Within mBEEF, orthorhombic ordered Sn0.5Si0.5C3 [Amm2] (+2% uniaxial strain along [010]) is found to have an index of refraction at 193 nm of 1.038 and an imaginary refractive index (193 nm) of 0.907.